Simulation summary

compound & symmetry & case & method & result & experimental value \\
\hline
ReCoBe₄ & F-43m & - & r²SCAN & crystallographic density D_x 8.52 g/cm^3; energy relative to the most stable decomposition products 127 meV per atom; energy of cohesion 4.76 eV per atom; electronic density of states at the Fermi level N(E_F) 0.42 per eV per atom & - \\
ThSbI & F-43m & - & r2SCAN+rVV10 & crystallographic density D_x 7.44 g/cm^3; energy relative to the most stable decomposition products 374 meV per atom; energy of cohesion 4.42 eV per atom & - \\
Cs2SiTe3O12 & R-3m & - & r²SCAN & crystallographic density D_x 5.87 g/cm^3; energy relative to the most stable decomposition products -28 meV per atom; energy of cohesion 4.20 eV per atom & - \\
AlSi & F-43m & - & r²SCAN & crystallographic density D_x 1.96 g/cm^3; energy of cohesion 3.68 eV per atom; electronic density of states at the Fermi level N(E_F) 0.66 per eV per atom & - \\
Pd₄S & I4₁/amd & - & r2SCAN+rVV10 & crystallographic density D_x 9.80 g/cm^3; energy relative to the most stable decomposition products 130 meV per atom; energy of cohesion 4.27 eV per atom; electronic density of states at the Fermi level N(E_F) 0.27 per eV per atom & Pd4S (P-421c): density = 10.27 g/cm³ (single crystal, 298 K) \\
TiOs3 & Pm-3m & - & GGA-PBE & crystallographic density D_x 17.56 g/cm^3; energy of cohesion 7.75 eV per atom; electronic density of states at the Fermi level N(E_F) 1.35 per eV per atom & - \\
RaBaSiSeS₃ & Pnma & - & r2SCAN+rVV10 & crystallographic density D_x 4.76 g/cm^3; energy relative to the most stable decomposition products 7 meV per atom; energy of cohesion 4.80 eV per atom & - \\
MnVSe2 & P-3m1 & - & r²SCAN & crystallographic density D_x 5.71 g/cm^3; energy relative to the most stable decomposition products 17 meV per atom; energy of cohesion 4.22 eV per atom & - \\
Cm₃Pd₂Ga₅Al₄ & C2/m & - & r²SCAN & crystallographic density D_x 8.79 g/cm^3; energy relative to the most stable decomposition products 59 meV per atom; energy of cohesion 4.07 eV per atom; electronic density of states at the Fermi level N(E_F) 0.34 per eV per atom & - \\
CaBiO₂Cl & P4mm & - & r2SCAN+rVV10 & crystallographic density D_x 5.04 g/cm^3; energy of cohesion 4.53 eV per atom & - \\
cubic double perovskite La2CoMnO6 & Fm-3m & - & GGA-PBE & crystallographic density D_x 6.96 g/cm^3; energy of cohesion 6.02 eV per atom & - \\
CrMn₂As₂ & C2/m & - & r²SCAN & crystallographic density D_x 5.64 g/cm^3; energy of cohesion 3.46 eV per atom; electronic density of states at the Fermi level N(E_F) 0.10 per eV per atom & - \\
Cu₂GeTe₂Se & Cc & - & r2SCAN+rVV10 & crystallographic density D_x 6.00 g/cm^3; energy relative to the most stable decomposition products 40 meV per atom; energy of cohesion 3.47 eV per atom & - \\
Mn₂ZrSn & Fm-3m & - & r²SCAN & crystallographic density D_x 7.51 g/cm^3; energy of cohesion 4.06 eV per atom; electronic density of states at the Fermi level N(E_F) 0.55 per eV per atom & - \\
ZrTi4C5 & R-3m & - & r²SCAN & crystallographic density D_x 5.30 g/cm^3; energy relative to the most stable decomposition products 46 meV per atom; energy of cohesion 7.19 eV per atom; electronic density of states at the Fermi level N(E_F) 0.13 per eV per atom & - \\
Sr₂Ca₅N₁₀ & C2/m & spin-unpolarized & r²SCAN & crystallographic density D_x 3.10 g/cm^3; energy of cohesion 4.32 eV per atom; electronic density of states at the Fermi level N(E_F) 0.39 per eV per atom & - \\
Mg₄CdZnN₄ & Cmmm & - & r²SCAN & crystallographic density D_x 3.31 g/cm^3; energy relative to the most stable decomposition products 67 meV per atom; energy of cohesion 3.43 eV per atom & - \\
NaO₂ & Immm & - & r2SCAN+rVV10 & crystallographic density D_x 2.44 g/cm^3; energy of cohesion 3.17 eV per atom; electronic density of states at the Fermi level N(E_F) 0.292 per eV per atom & NaO2 (Fm-3m): density = 2.2 g/cm³ \\
LuOCl & Pmmn & - & r2SCAN+rVV10 & crystallographic density D_x 6.08 g/cm^3; energy relative to the most stable decomposition products 74 meV per atom; energy of cohesion 6.25 eV per atom & - \\
ordered In₀.₅Al₁.₅Se₃ & Pc & - & r²SCAN & crystallographic density D_x 4.20 g/cm^3; energy relative to the most stable decomposition products 9 meV per atom; energy of cohesion 3.76 eV per atom & - \\
PbS & Cmcm & - & GGA-PBE & crystallographic density D_x 7.21 g/cm^3; energy relative to the most stable decomposition products 38 meV per atom; energy of cohesion 3.51 eV per atom & PbS (Fm-3m): density = 7.61 g/cm³ (298 K), cohesive energy = 570 kJ/mol (heats of formation) \\
VCr2H5 & P63/mmc & - & r²SCAN & crystallographic density D_x 5.05 g/cm^3; energy of cohesion 2.91 eV per atom; electronic density of states at the Fermi level N(E_F) 0.32 per eV per atom & - \\
LiBeBN₂ & I-4m2 & - & r²SCAN & crystallographic density D_x 1.93 g/cm^3; energy of cohesion 5.18 eV per atom & - \\
La₂YbSb₄ & P-4m2 & - & r²SCAN & crystallographic density D_x 6.71 g/cm^3; energy relative to the most stable decomposition products 97 meV per atom; energy of cohesion 3.97 eV per atom; electronic density of states at the Fermi level N(E_F) 0.70 per eV per atom & - \\